Q: What does ωB97X-D3(BJ) give for gaseous La(NEtMe)2(OH)⁻ (doublet, anion of: bis(ethylmethylamido)(hydroxo)lanthanum)?
A: The OH ligand Hirshfeld spin population is 0.01.